(-111) facet of monoclinic HfO2, bare before replacement of O by 2 F at 0.8 nm⁻², recoil ejection of HfF from the surface, outward kick normal to the surface on all of HfF including shared ligands, 6 Hf-O and 2 F-Hf bonds to the surface, Hf 1.59 Å below the highest atom, A = 1.31 nm², T = 0 K | r²SCAN+rVV10 on r²SCAN geometries (remark: not checked against measurements) | unrelaxed binding energy of HfF (cost of removal as a neutral unit, all atoms fixed): 20.51 eV
Si(111) with an on-top H monolayer (one per top Si) plus an additional 5.2 HCl per nm², recoil ejection of SiHCl2 from the surface, whole SiHCl2 group kicked along the outward surface normal, 1 Si–Si bond to the surface, group's Si atom 2.82 Å below the topmost atom, 1.15 nm² cell, 0 K | RPBE on r²SCAN geometries (remark: the same calculation in r2SCAN missed its lab check on differences between elements' cohesive energies) | unrelaxed binding energy of SiHCl2 (cost of removal as a neutral unit, all atoms fixed): 2.43 eV